Simulation summary

Calculations on Sc2In3AlN6 (P3m1) (+2.4% biaxial strain in the (0001) plane) with PET-MAD-S 1.6 (machine-learned potential) yield a strain energy Es of 18.41 meV/atom and a mean in-plane stress σ∥ (positive = tensile) of 10.36 GPa.
Calculations on Pd5Zn3 (Cmmm) (-3% biaxial strain in the (010) plane) with PET-MAD-S 1.6 (machine-learned potential) yield a strain energy Es of 18.45 meV/atom and a mean in-plane stress σ∥ (positive = tensile) of -7.486 GPa.
With r2SCAN, we obtain for 2H delafossite YCuO2 (+2.4% biaxial strain in the (10-10) plane, other dimensions held) a strain energy Es of 16.58 meV/atom and a mean in-plane stress σ∥ (positive = tensile) of 7.136 GPa.
With r2SCAN, we obtain for Sr4Li3AgTe4F4 (I-42m) (-3% uniaxial strain along [110], other dimensions held) a strain energy Es of 6.369 meV/atom and an axial stress under uniaxial loading (tensile positive) of -2.920 GPa.
Calculations on CsPbInCl6 (P312) (-0.75% biaxial strain in the (0001) plane) with MACE-MPA-0 (machine-learned potential) yield a strain energy Es of 0.373 meV/atom and a mean in-plane stress σ∥ (positive = tensile) of -0.199 GPa.
With PET-OMat-S (machine-learned potential), we obtain for A15 Nb3Pt (Pm-3n) (-3% biaxial strain in the (110) plane) a strain energy Es of 34.51 meV/atom and a mean in-plane stress σ∥ (positive = tensile) of -11.12 GPa.
Calculations on InSiS3 (P-31m) (+2% uniaxial strain along [1-100]) with MACE-MPA-0+D3(BJ) (machine-learned potential) yield a strain energy Es of 2.507 meV/atom and an axial stress under uniaxial loading (tensile positive) of 1.820 GPa.
With r2SCAN, we obtain for Cu2HgTiS4 (I-42m) (+2.25% uniaxial strain along [100]) a strain energy Es of 1.191 meV/atom and an axial stress under uniaxial loading (tensile positive) of 0.894 GPa.